Formula	Case	Theory	Remark	Formation energy of the added H (relative to H2 at 0 K, uncorrected) [eV]
shorted metal-ferroelectric-metal structure of Pca2_1 Hf0.5Zr0.5O2(111) with Ru(0001) as top and bottom electrodes	6 cation planes thick, ordered alloy, hcp Ru strained to fit the film, abrupt single-domain model, polarization counted from cubic fluorite, polarized from bottom to top, with one added H atom just above cation plane 1 from the bottom (by its place in the cubic fluorite), one per 45 Å², neutral cell	LDA on r2SCAN+rVV10 geometries	not checked against measurements	0.25